Computed values

crystal; case; method; remark; result
GaP (110) surface, otherwise clean; "reaction AsHC(CH3)3* → AsH* + H* + CH2C(CH3)2(g) (β-hydride elimination; the group's β H atom goes to a surface P atom that is bonded to its site) at two bonded surface atoms (Ga-AsHC(CH3)3 and P-H), 1.25 nm² surface cell"; RPBE//r2SCAN+rVV10; not checked against measurements; "E_rxn to fully separated products 1.56 eV; energy of reaction to the adsorbed products (desorption not included) 1.75 eV; product desorption energy -0.19 eV"
IrF6(ads) → IrF5(ads) + F(ads) on the Ir(100) surface; -; RPBE//rev-vdW-DF2; this method puts whole depositions too far uphill; surface reaction energy ΔE, each adsorbate in its own cell -1.24 eV
decomposition of SiI3* into SiI2* and I* over Ni/Si-terminated NiSi(010) (lattice constants ordered b < a < c); -; rev-vdW-DF2; "not checked against measurements; an adsorbate has partly split"; surface reaction energy ΔE, each adsorbate in its own cell -0.70 eV
GeS2 (amorphous); reaction Ge-S + HCl → Ge-Cl + H-S of one molecule with one Ge-S bond, single typical site: bond length 2.22 Å, Ge under attack with 4 S neighbors, departing S with 2 Ge neighbors and a bond angle of 106°; PBE0-D3(BJ) on r2SCAN+rVV10 geometries; "the same calculation in r2SCAN+rVV10 missed its lab check on reaction energies; a learned potential made the glass"; reaction energy ΔE referenced to the isolated molecule and the bare glass, negative if favorable 0.15 eV
OH-terminated α-cristobalite SiO2(101), 4.9 single SiOH/nm²; "reaction O-Zr(NMe2)3* + O3 → O-Zr(NMe2)2(NMeCH2-OOOH)* (oxidant's insertion; following O-H* + Zr(NMe2)4 → O-Zr(NMe2)3* + HNMe2; the grafted Zr is bonded to one O and one OH of the surface), 1.63 nm² surface cell"; r2SCAN+rVV10; "not checked against measurements; the starting surface has a lower form"; energy of the product at the best site found, relative to the separated reactants -2.82 eV
CH3CH2CH2(ads) → CH3CHCH2(ads) + H(ads) on Al-terminated D023-ZrAl3(110); -; optB88-vdW//rev-vdW-DF2; not checked against measurements; surface reaction energy ΔE, each adsorbate in its own cell 0.09 eV
decomposition of HCO* into CH* and O* over Si/Ti-terminated TiSi2(131) in the C54 phase (lattice constants ordered a < b < c); -; optB88-vdW//rev-vdW-DF2; not checked against measurements; surface reaction energy ΔE, each adsorbate in its own cell -1.64 eV
hydroxylated m-HfO2(-111) slab carrying 2.3 terminal OH and 2.3 bridging OH groups per square nanometre; reaction O-H* + ZnMe2 → O-ZnMe* + CH4 (first ligand exchange), 1.31 nm² supercell; RPBE//r2SCAN+rVV10; "not checked against measurements; the reference surface relaxed to a lower form"; "E(separated products) − E(separated reactants) -0.48 eV; ΔE (separated reactants → adsorbed products, before desorption) -0.37 eV; gaseous product desorption energy -0.11 eV"
reaction dmap* → CH3N(CH3)CH2C(CH3)O* + H* on Al/Cu-terminated η2-CuAl(001) (axes b < c < a); dmap: 1-dimethylamino-2-propoxide; RPBE//rev-vdW-DF2; not checked against measurements; surface reaction energy ΔE, each adsorbate in its own cell 0.37 eV
surface reaction cyclo[CH(O)CHCHCHCH](ads) → Cp(ads) + O(ads) on Rh(100); -; RPBE//rev-vdW-DF2; not checked against measurements; surface reaction energy ΔE, each adsorbate in its own cell -0.74 eV
amorphous ZnSnO3; reaction Zn-O + H2 → Zn-H + H-O of one molecule with one Zn-O bond, at one 2.07 Å bond picked for a low transition state, with the attacked Zn bonded to 4 O, and the leaving O to 3 Zn and 1 Sn at angles of 97°, 111° and 125° to the bond; r2SCAN on r2SCAN+rVV10 geometries; "the same calculation in r2SCAN+rVV10 missed its lab check on reaction energies; a learned potential made the glass; the search is unsure in glasses with a metal; reducing the cations instead may be far more favourable; includes a lasting rearrangement of the glass"; reaction energy ΔE referenced to the isolated molecule and the bare glass, negative if favorable 0.68 eV
bare monoclinic ZrO2(-111); "etch step *ZrCl + *O + HCl(g) → *ZrCl-Cl + *O-H, where Cl is shared with Zr (HCl splitting its H-Cl bond; once the site has reacted with 1 HCl), 1.33 nm² cell"; ωB97M-V//r2SCAN+rVV10; not checked against measurements; energy change from the separated reactants to the product -0.87 eV
CH3CCH* → CH3CC* + H* on the Al-terminated NiAl(100) surface; -; RPBE//rev-vdW-DF2; not checked against measurements; surface reaction energy ΔE, each adsorbate in its own cell 0.52 eV
step HCHO* → CH2* + O* on DMPD-precovered Ru(0001) (1.3 DMPD/nm²); 1.59 nm² cell, dmpd: 2,4-dimethylpentadienyl; RPBE//rev-vdW-DF2; not checked against measurements; surface reaction energy ΔE, each adsorbate in its own cell -0.93 eV
the reaction SiH3Cl* → SiH3* + Cl* on Si-terminated Mo3Si(110) precovered with 17.7 F per nm²; 1.35 nm² cell; optB88-vdW//rev-vdW-DF2; "not checked against measurements; the surface itself rearranges; the layer rearranges into a higher form than its reference, and a lower one may exist"; surface reaction energy ΔE, each adsorbate in its own cell 2.17 eV
Si40O70 model of amorphous SiOₓ with x = 1.75; reaction Si-O + HCl → Si-Cl + H-O of one molecule with one Si-O bond, single typical site: bond length 1.63 Å, Si under attack with 4 O neighbors, departing O with 2 Si neighbors and a bond angle of 137°; r2SCAN on r2SCAN+rVV10 geometries; "the same calculation in r2SCAN+rVV10 missed its lab check on reaction energies; the glass is a bond-switching model"; reaction energy ΔE referenced to the isolated molecule and the bare glass, negative if favorable 1.18 eV
the reaction AlH(CH3)2* → Al(CH3)2* + H* on Al-terminated γ-TiAl(110) precovered with 7.3 I per nm²; 1.37 nm² cell; optB88-vdW//rev-vdW-DF2; "this method puts whole depositions too far uphill; the surface itself rearranges; the layer rearranges into a lower form than its reference; an adsorbed state may be short-lived; the layer has a lower arrangement that the search missed; the search may have missed a lower arrangement of the layer; may include a further rebuilding of the surface"; surface reaction energy ΔE, each adsorbate in its own cell -0.72 eV
the reaction AlH(Me-amd)* → Al(Me-amd)* + H* on Al/Cu-terminated θ-CuAl2(101); Me-amd: N,N'-dimethylacetamidinate; r2SCAN+rVV10//rev-vdW-DF2; this method puts whole depositions too far uphill; surface reaction energy ΔE, each adsorbate in its own cell -0.37 eV
elementary step CH3C(CH2)O* + O* → CH3C(CH)O* + OH* on W(110); -; RPBE//rev-vdW-DF2; not checked against measurements; surface reaction energy ΔE, each adsorbate in its own cell 0.74 eV
As2Se3 (amorphous); reaction Se-Se + H2O → Se-OH + H-Se of one molecule with one Se-Se bond, bond length 2.36 Å at one typical site, Se under attack bonded to 1 Se and 1 As, leaving Se to 1 Se and 1 As, inclined 108° to the bond; r2SCAN on r2SCAN+rVV10 geometries; "the same calculation in r2SCAN+rVV10 missed its lab check on reaction energies; a learned potential made the glass"; reaction energy ΔE referenced to the isolated molecule and the bare glass, negative if favorable 1.39 eV
elementary step AlH(CH3)2* → Al(CH3)2* + H* on CoAl(110) (Al/Co termination, CH2CHCH2 precoverage 3.3 nm⁻²); surface cell area 0.91 nm²; RPBE//rev-vdW-DF2; this method puts whole depositions too far uphill; surface reaction energy ΔE, each adsorbate in its own cell -0.39 eV
otherwise clean InSb(110); "reaction C(CH3)3* → H* + CH2C(CH3)2(g) (β-hydride elimination; the group's β H atom goes to the In atom that bore the alkyl) at two bonded surface atoms (In-C(CH3)3 and bare Sb), 1.80 nm² cell"; RPBE//r2SCAN+rVV10; not checked against measurements; E_rxn to fully separated products 0.20 eV
the reaction Hf(CpH)* → Hf* + CpH* on Hf/N-terminated HfN(100); -; optB88-vdW//rev-vdW-DF2; this method puts whole depositions too far uphill; surface reaction energy ΔE, each adsorbate in its own cell 0.87 eV
the reaction Al(Me-amd)(CH3)2* → Al(CH3)2* + Me-amd* on Co(0001); Me-amd: N,N'-dimethylacetamidinate; RPBE//rev-vdW-DF2; this method puts whole depositions too far uphill; surface reaction energy ΔE, each adsorbate in its own cell 0.20 eV